With RPBE, we obtain for orthorhombic Tl₆SiGeF₁₄ (Cmmm) (remark: doubtful: it includes the strain energy of another functional's geometry) a ΔE_mix vs. P4/mbm Tl₃GeF₇ and P4/mbm Tl₃SiF₇ of 0.369 meV/atom.